First-principles data

BaTiO<sub>3</sub> in the perovskite structure with 1 Na and 1 F substituting for Ba and O, respectively, per 8 f.u., lowest arrangement found, stress-free, space group Cm, pseudocubic axes a ≤ b ≤ c by LDA (remark: the same calculation in PBEsol on the r2SCAN+rVV10 structure missed its lab check; functionals give different space groups) -> ion-clamped dielectric constant in the a direction 6.25, ε^∞_bb 6.25, c-axis electronic dielectric constant 5.66